[r²SCAN+rVV10] Ba(OH)2·H2O (space group #26): electron occupation of the 5p subshell per barium atom = 5.9, barycentre of the filled part of the Ba 5p band referenced to the valence band edge E_v = -9.85 eV, electron occupation of the 2p subshell per oxygen atom = 5.2, barycentre of the filled part of the O 2p band referenced to the valence band edge E_v = -2.13 eV, electron occupation of the 1s subshell per hydrogen atom = 0.3, barycentre of the filled part of the H 1s band referenced to the valence band edge E_v = -5.50 eV
[r²SCAN] Y2MgRh4Si3 (space group P-4m2): average volume of yttrium atoms by Bader partitioning = 15.0 Å³, average volume of magnesium atoms by Bader partitioning = 5.4 Å³, average volume of rhodium atoms by Bader partitioning = 22.3 Å³, average volume of silicon atoms by Bader partitioning = 14.8 Å³
[r²SCAN+rVV10] CuGaICl3 (space group #1): valence-band separation E_v1 − E_v2 = 0.03 eV
[r²SCAN+U] LaUTiO6 (space group #163): E_form = -3.55 eV/atom
[r²SCAN+U+rVV10 shifted to the HSE06 gap] MnH2Cl6 (space group #15): refractive index at 589 nm for light polarized almost perpendicular to the bc plane = 2.20, refractive index along the b axis at 589 nm = 2.53, principal index of refraction at λ = 589 nm with vibration direction 4° from c = 2.63
[r²SCAN+rVV10] TbH2Br (space group #166) (remark: 4f levels left out): E_above_hull = 0.0 meV per atom, ρ_calc = 6.37 g/cm3
[r²SCAN] Sr2Sn3O8 (space group #186): average volume of strontium atoms by Bader partitioning = 18.9 Å³, average volume of tin atoms by Bader partitioning = 10.6 Å³, average volume of oxygen atoms by Bader partitioning = 16.5 Å³
[r²SCAN] YAgW2O8 (space group #13): C44 = 26.1 GPa, C55 = 43.7 GPa, C66 = 46.9 GPa, C15 = -7.2 GPa, C25 = 33.4 GPa, C35 = 14.0 GPa
[r²SCAN] LaRuSn2 (space group #63): C11 = 154 GPa, C12 = 61.9 GPa, C13 = 103 GPa, C22 = 123 GPa, C23 = 59.1 GPa, C33 = 120 GPa
[r²SCAN+U+rVV10 shifted to the HSE06 gap] RbAgCoBr4 (space group P21/m): n(589 nm) at 5° from the b axis = 1.88, refractive index n at 53° from [100] (λ = 589 nm) = 1.88, principal index of refraction at λ = 589 nm with vibration direction 36° from c = 1.93
[r²SCAN+U] KTi4Cl11 (space group P1): effective mass of electrons along the crystallographic a axis = 0.89 mₑ
[r²SCAN] SrMgB2O5 (space group #14): bulk modulus B = 89 GPa